PBEsol+DMFT predicts that C10H24Cu2N4O8 (space group P-1) (remark: not the ground state) has a largest local d moment surviving at long times in the paramagnet of 0.820 μB and a largest equal-time local magnetic moment of any d shell of 0.921 μB.